Calculated properties

Compound, Theory, Energy relative to the MoSi2 type structure [meV/atom]
C40 tungsten disilicide, DFT (PBEsol), 67.35